With r2SCAN+rVV10 on rescaled r2SCAN geometries, we obtain for the bound Cl–vacancy pair, with the vacancy on the Si site, in RuSi (ruthenium monosilicide) (No. 221) (Cl coordinated by 8 Ru and 6 Si, vacancy formation energy included, Cl referenced to Cl$_{2}$ gas and removed Si to elemental Si) (remark: not checked against measurements) a solution energy without ZPE correction of 4.05 eV and a solution energy including r2SCAN zero-point energy of 4.07 eV. With ωB97M-V//ωB97X-D3(BJ), we obtain for the bimolecular gas-phase addition step CH$_{3}$OH + RuO$_{4}$ → RuO$_{2}$(OHCH$_{2}$O)(OH) (remark: not checked against measurements) an enthalpy of reaction at 298 K of -256.8 kJ mol⁻¹, a Δ$_{r}$G(100 °C, 1 bar) of -204.4 kJ mol⁻¹, a Δ$_{r}$G(200 °C, 1 bar) of -190.0 kJ mol⁻¹, a Δ$_{r}$G(300 °C, 1 bar) of -175.8 kJ mol⁻¹ and a Δ$_{r}$G(400 °C, 1 bar) of -161.7 kJ mol⁻¹. With HSE06 on r2SCAN geometries, we obtain for an O atom (bonded to 3 Ga and 1 Zn; to 2 Ga and 1 Zn without the defect; 3.16 Å from the defect) at an O vacancy holding one H (charge -1; as H on metal; the missing O was bonded to 2 Ga and 1 Zn; nearest metals Ga at 1.4 Å, Zn at 1.5 Å, Ga at 2.1 Å, Zn at 3.1 Å and Ga at 3.3 Å) in amorphous gallium-zinc oxide (2:1 Ga:Zn) (remark: such values missed their lab check; a learned potential made the glass; metals trap two of the electrons, and in HSE06 such forms are almost never as stable as charge +1) a ¹⁷O quadrupolar coupling constant C_Q of 1.64 MHz. Calculations on a slab model of the orthorhombic Pca21 HfO$_{2}$ (111) surface (free-standing, 8 cation layers) (c-axis polarization, 4 H$_{2}$O added to each side of the slab, in-plane cell area 45 Å²) with one-shot HSE06 on r2SCAN+rVV10 orbitals and geometries (remark: the same calculation in r2SCAN+rVV10 missed its lab check; includes the effect of the field from its faces' net charge) yield a mean H$_{2}$O uptake energy per molecule, relative to the adsorbate-free film (negative if downhill) of -1.011 eV.